{"compound": "reaction MoO2(acac)2* → MoO2(CH3C(O)CC(CH3)O)(acac)* + H* on Mo(110) precovered with 11.4 Si per nm²", "system": "1.75 nm² cell, acac: acetylacetonate", "method": "r2SCAN+rVV10//rev-vdW-DF2", "remark": "the same calculation in rev-vdW-DF2 missed its lab check on clean surfaces' barriers; the barrier may be too high, as the path starts above the reactants' lowest state", "Ea from the adsorbed reactant [eV]": 1.84, "TS energy vs. gas-phase reactant [eV]": -2.07}